- Mg2HgZn2Se5 in I-4m2, at 1.5 GPa: HISS+SOC calculated minimum direct band gap 2.240 eV
- InGa5Sb6 in P3m1: revPBE0 calculated minimum direct band gap 1.028 eV
- cubic Ca3PbF8 in Pm-3m, #221, (001) plane strained biaxially by +1.6%, remaining dimensions unchanged: DFT-HSE06 calculated minimum direct band gap 7.023 eV
- trigonal LaPtSbO6 in P312, #149, (0001) biaxial strain, ε = +1.6%: DFT-PBEsol calculated minimum direct band gap 2.345 eV
- CsRbSbF5 in Amm2: N12 calculated minimum direct band gap 5.043 eV
- rhombohedral AlBN2 in R3m, #160, shear strain of +1.5% between the [1-100] and [0001] directions: DFT-r2SCAN calculated minimum direct band gap 4.429 eV
- 2H-CuAlO2, -4.5% axial strain in the [1-100] direction: DFT-HSE06 calculated minimum direct band gap 3.823 eV
- tetragonal ZrSi3C4 in P-4m2, #115: DFT-HSE06 calculated minimum direct band gap 1.742 eV